{"formula": "triclinic AgC2N2H4S", "sg": "No. 2", "xc": "r²SCAN+rVV10", "average QTAIM atomic volume of Ag [Å^3]": 20.7, "average QTAIM atomic volume of C [Å^3]": 9.0, "average QTAIM atomic volume of N [Å^3]": 14.9, "average QTAIM atomic volume of H [Å^3]": 4.8, "average QTAIM atomic volume of S [Å^3]": 26.1}
{"formula": "Mn2VO9", "sg": "P21", "xc": "r²SCAN+U+rVV10", "average QTAIM atomic volume of Mn [Å^3]": 7.2, "average QTAIM atomic volume of V [Å^3]": 6.6, "average QTAIM atomic volume of O [Å^3]": 15.3}